DFT results

r2SCAN meta-GGA predicts that tetragonal Y5InGe2 (#140) has an electrons per atom (filled shells, Ge 4s) of 1.4, a band centre from the Fermi level (filled shells, Ge 4s) of -8.55 eV, an electrons per atom (filled shells, Ge 4p) of 3.2 and a band centre from the Fermi level (filled shells, Ge 4p) of -2.34 eV.
r2SCAN meta-GGA gives DyFeB4 (Pbam) an electrons per atom (filled shells, Dy 5d) of 2.1, a band centre from the Fermi level (filled shells, Dy 5d) of -4.31 eV, an electrons per atom (filled shells, Fe 3d) of 6.7, a band centre from the Fermi level (filled shells, Fe 3d) of -2.52 eV, an electrons per atom (filled shells, B 2p) of 2.5 and a band centre from the Fermi level (filled shells, B 2p) of -4.55 eV.
r2SCAN meta-GGA predicts that tetragonal MnAl (#129) has an electrons per atom (filled shells, Mn 3d) of 5.8, a band centre from the Fermi level (filled shells, Mn 3d) of -2.69 eV, an electrons per atom (filled shells, Al 3p) of 2.4 and a band centre from the Fermi level (filled shells, Al 3p) of -3.96 eV.
r2SCAN+rVV10 predicts that orthorhombic Y2SnAs (#63) has an electrons per atom (filled shells, Y 4d) of 2.0, an electrons per atom (filled shells, Sn 5s) of 1.3, a band centre from the Fermi level (filled shells, Sn 5s) of -7.66 eV, an electrons per atom (filled shells, Sn 5p) of 2.9, a band centre from the Fermi level (filled shells, Sn 5p) of -2.45 eV and an electrons per atom (filled shells, As 4s) of 1.5.
r2SCAN meta-GGA predicts that orthorhombic LaIn (#51) has an electrons per atom (filled shells, In 5p) of 2.0 and a band centre from the Fermi level (filled shells, In 5p) of -1.58 eV.
r2SCAN meta-GGA gives orthorhombic TaNbMnB4 (#44) an electrons per atom (filled shells, B 2p) of 2.5 and a band centre from the Fermi level (filled shells, B 2p) of -5.46 eV.
r2SCAN+rVV10 gives orthorhombic La4SbNSe2 (#63) an electrons per atom (filled shells, Sb 5p) of 3.8, a band centre from the Fermi level (filled shells, Sb 5p) of -2.21 eV, an electrons per atom (filled shells, N 2p) of 3.8, a band centre from the Fermi level (filled shells, N 2p) of -2.92 eV, an electrons per atom (filled shells, Se 4p) of 4.5 and a band centre from the Fermi level (filled shells, Se 4p) of -4.34 eV.
r2SCAN+rVV10 predicts that monoclinic Na3LaY2Se6 (#12) has an electrons per atom (filled shells, La 5d) of 1.8, an electrons per atom (filled shells, La 4f) of 0.2, a band centre from the valence band top (filled shells, La 4f) of -0.88 eV, an electrons per atom (filled shells, Y 4d) of 1.8, an electrons per atom (filled shells, Se 4p) of 4.9 and a band centre from the valence band top (filled shells, Se 4p) of -1.46 eV.
r2SCAN meta-GGA gives Cu5In (P4/mmm) an electrons per atom (filled shells, Cu 3d) of 9.8, a band centre from the Fermi level (filled shells, Cu 3d) of -3.05 eV, an electrons per atom (filled shells, In 5s) of 1.2, a band centre from the Fermi level (filled shells, In 5s) of -6.48 eV, an electrons per atom (filled shells, In 5p) of 2.6 and a band centre from the Fermi level (filled shells, In 5p) of -4.17 eV.
r2SCAN meta-GGA gives Cm3P2S (Immm) an electrons per atom (filled shells, Cm 6d) of 2.1, an electrons per atom (filled shells, Cm 5f) of 7.1, a band centre from the Fermi level (filled shells, Cm 5f) of -3.82 eV, an electrons per atom (filled shells, P 3p) of 3.7, a band centre from the Fermi level (filled shells, P 3p) of -2.95 eV and an electrons per atom (filled shells, S 3p) of 4.5.
r2SCAN meta-GGA predicts that hexagonal Cu3Si (#194) has an electrons per atom (filled shells, Cu 3d) of 9.7, a band centre from the Fermi level (filled shells, Cu 3d) of -3.68 eV, an electrons per atom (filled shells, Si 3p) of 3.5 and a band centre from the Fermi level (filled shells, Si 3p) of -4.51 eV.
r2SCAN meta-GGA gives trigonal PtRu2O6 (#164) an electrons per atom (filled shells, Pt 5d) of 7.6, a band centre from the valence band top (filled shells, Pt 5d) of -4.56 eV, an electrons per atom (filled shells, Ru 4d) of 6.0, a band centre from the valence band top (filled shells, Ru 4d) of -3.92 eV, an electrons per atom (filled shells, O 2p) of 4.8 and a band centre from the valence band top (filled shells, O 2p) of -4.98 eV.